Crystal & Space group & Case & Theory & Remark & Result & measured \\
\hline
Li3NbO4 & P3121 & - & r2SCAN & - & formation energy -2.61 eV/atom & - \\
Ti3Sn2 & R-3m & - & r2SCAN & - & formation energy -0.27 eV/atom & - \\
Ba2YTaO6 & Fm-3m & - & r2SCAN & - & density 7.03 g/cm³; cohesive energy 6.80 eV/atom & - \\
Ta7Fe4Si2C7 & I4/mmm & - & r2SCAN & the magnetic order is undecided & net magnetic moment 0.41 μB/atom & - \\
MgSiF6 & P312 & - & GW (G0W0 from r2SCAN) & - & theoretical band gap 13.61 eV & - \\
Zn3Fe3O8 & C2/m & - & r2SCAN+U & - & states at Fermi level 0.16 per eV per atom & - \\
Rb2Np3O9 & P4/mmm & - & the learned potential PET-OMATPES, at its own relaxed structure and not DFT's & - & volume in a learned potential, at its own relaxed structure 16.54 Å³ per atom; formation energy in a learned potential, at its own relaxed structures -3.001 eV per atom; energy above rivals in a learned potential, at its own relaxed structures 82 meV per atom & - \\
CaCd2ZnPo4 & I-42m & - & r2SCAN+rVV10 & - & density 6.38 g/cm³; cohesive energy 2.56 eV/atom & - \\
MnPdF4 & I41md & - & r2SCAN+U & - & density 4.83 g/cm³; energy above competing phases 18 meV/atom & - \\
Hf2TaWNi4 & P4/mmm & - & r2SCAN & - & net magnetic moment 0.00 μB/atom & - \\
K2FeIO6 & R-3m & transition: Néel & r2SCAN linear response, Monte Carlo & - & Néel temperature by linear response 68 K & - \\
RbTlPbS2 & P21/m & - & r2SCAN+rVV10 & - & bulk modulus 23 GPa & - \\
Hg4CdO5 & Ama2 & - & r2SCAN+rVV10 & - & volume 15.5 Å³/atom & - \\
CaMn6O10 & C2 & - & PBE+U & - & theoretical band gap 0.81 eV & - \\
Ag2S & Cmcm & - & HSE06 & - & theoretical least direct gap 2.25 eV & Ag2S (P21/c): band gap 1.14 eV \\
TlLu6Sc5O18 & Pm & - & HSE06 & - & theoretical band gap 3.86 eV & - \\
La2TiO4 & I4/mmm & double counting: following, kelvin: 600 & PBEsol+DMFT at 600 K, paramagnetic & - & paramagnet's gap by DMFT 0.0 eV; mass enhancement by DMFT 1.7; electronic heat capacity coefficient γ by DMFT, per formula unit 21.9 mJ/(mol K²); paramagnet's largest lasting local moment along one axis by DMFT 0.5 μB; largest instantaneous local moment along one axis by DMFT 1.40 μB & - \\
Zn2GeSe4 & I-4 & - & HSEsol & - & theoretical band gap 2.02 eV & - \\
CrMoCl6 & R-3 & - & PBE & - & net magnetic moment 0.75 μB/atom & - \\
Rb2NaVCl6 & Fm-3m & - & r2SCAN+rVV10 & - & net magnetic moment 0.00 μB/atom & - \\
Li9Mg3Ge4 & Pmm2 & - & PBE & - & volume 18.2 Å³/atom & - \\
V(BF4)F & C2/c & - & r2SCAN+U & - & density 2.83 g/cm³ & - \\
vacancy-ordered double perovskite Rb2SnCl6 & Fm-3m & - & r2SCAN & - & net magnetic moment 0.00 μB/atom & - \\
AgSO4 & Ibam & - & r2SCAN & - & net magnetic moment 0.00 μB/atom & - \\